Simulation summary

Q: What does transition-state theory on optB88-vdW//r2SCAN+rVV10 give for the reaction Ru(EtCp)2 → C14H17Ru* + H* (by C-H scission; Ru(EtCp)2 = bis(ethylcyclopentadienyl)ruthenium) at a full inhibitor layer of octylphosphonic acid (bound by OctPO3H2 → PC8H18O3* + ½ H2; 5.7 per nm²) on clean Ru(0001) (cell footprint 1.57 nm², gas pressure set to 10 Pa) (remark: not checked against measurements; a structure isn't fully relaxed; a surface atom is drawn up, over an unknown barrier; from a constrained structure, not a true saddle; the final products' energy is unknown; with estimated vibrations)?
A: The log10 of net reaction events per site per second at 150 °C, disregarding competing reactions is -137.6, the log10 of net reaction events per site per second at 250 °C, disregarding competing reactions is -111.6 and the log10 of net reaction events per site per second at 350 °C, disregarding competing reactions is -93.9.

Task: estimate the transition-state theory on ωB97M-V//r2SCAN+rVV10 result for the reaction O-H* + HfCl4 → O-HfCl3* + HCl at a full inhibitor layer of butylamine (bound by BuNH2 + OH* → C4H10N* + H2O; 4.2 per nm²) on amorphous HfO2 with 6.7 OH per nm² (1.19 nm² cell, gas at 10 Pa) (remark: not checked against measurements; from a constrained structure, not a true saddle; one patch of a glass that a learned potential made; the top may be a constrained point on the way into the layer; with estimated vibrations).
Answer: log10 of net reaction events per site per second at 150 °C, disregarding competing reactions 4.1, log10 of net reaction events per site per second at 250 °C, disregarding competing reactions 3.5 and log10 of net reaction events per site per second at 350 °C, disregarding competing reactions 2.9